PBEsol ΔSCF on r2SCAN geometries gives a pair made of Mg at the In position and a P antisite on the In site in cubic InP (F-43m, no. 216) (charge -1, atom: P with 3 In at 2.52 to 2.53 Å, 2.3 Å from the defect) (remark: such values missed their lab check, which had only other elements; one k-point can split like atoms by about 0.3 eV) a P 2p binding energy shift with respect to the pristine bulk of -0.76 eV.
HSE06 ΔSCF on r2SCAN geometries predicts that a pair made of Ga at the Si position and P at the Si position in 4H-SiC (4H polytype, charge 0, on the Si site with 4 C at 1.89 to 1.90 Å and the Si site with 4 C at 1.88 to 1.89 Å, atom: P with 4 C at 1.78 to 1.83 Å, part of the defect) (remark: such values missed their lab check, which had only other elements) has a P 2p core-level binding energy shift relative to substitutional P on the Si site in charge state +1 of -0.49 eV.